DFT results

Task: estimate the RPBE result for the (201) Zr2Co2Zn surface (P4/mbm).
Answer: energy of nitrogen adsorption with the revised Perdew–Burke–Ernzerhof (RPBE) functional -1.23 eV

Q: What does DFT-r2SCAN give for the (411) surface of Ba3Ag4Cd4 (Immm)?
A: The work function is 2.83 eV.

Task: estimate the DFT-r2SCAN result for Y6N5 (C2/m).
Answer: G 102 GPa and Young modulus 247 GPa

Q: What does r²SCAN+rVV10 give for LuAlO3 (Pnma)?
A: The atomic volume is 9.8 Å^3/atom.

Task: estimate the the study of doping limits (r²SCAN, against HSE06's band edges) result for AgPS (Pnma).
Answer: n-type doping limit below the CBM 0.061 eV and p-type doping limit above the VBM -0.71 eV

Task: estimate the DFT-r2SCAN result for Rh6CuAl5 (Cmmm).
Answer: E_form -1.01 eV per atom

Q: What does HSEsol give for PbMg12Zn11Se24 (Pm)?
A: The net magnetic moment μ is 0.00 μB/atom.

Q: What does DFT-r2SCAN give for ScOsSi (Pnma)?
A: The atomic volume is 16.1 Å^3/atom.